Sc$_{3}$SbTe$_{2}$ (R$\bar{3}$m, rhombohedral), partner: MgO(001) by r2SCAN+rVV10 -> work of adhesion to the MgO(001) surface from r2SCAN with the rVV10 van der Waals correction 0.24 J/m2, wetting ratio with the (001) surface of MgO calculated using r2SCAN with rVV10 nonlocal correlation 0.14, specific interfacial energy σ with the (001) face of MgO calculated using r2SCAN+rVV10 1.85 J/m2